Computed values

At the PET-OMat-S (machine-learned potential) level, Ni8CuAu3 (P-6m2) shows a volume of 13.0 Å³/atom.